{"compound": "the reaction CH2CH* + O* → C2H2* + OH* on Ru(10-15)", "method": "r²SCAN+rVV10//rev-vdW-DF2", "remark": "not checked against measurements", "Δ_rE for separately adsorbed species [eV]": -0.24}
{"compound": "surface reaction cyclo[C(CH2CH3)CH2CH2CHCHCH](ads) → cyclo[C(CH2CH3)CH2CHCHCHCH](ads) + H(ads) on Mo(111)", "method": "r²SCAN+rVV10//rev-vdW-DF2", "remark": "not checked against measurements", "Δ_rE for separately adsorbed species [eV]": -0.25}